DFT results

Crystal; Space group; System; Method; Remark; Electronic density of states near the Fermi level (within about 0.2 eV) [states/eV per atom]
Bi2GaIn8(010) surface; Immm, orthorhombic; 8.0 Å slab; r2SCAN+SOC; doubtful; 0.366